Computed values

intermetallic Ta2V3Mo in R-3m by RPA@r²SCAN -> energy of mixing from TaV2 and TaMo2 in the Fd-3m structure -91.55 meV/atom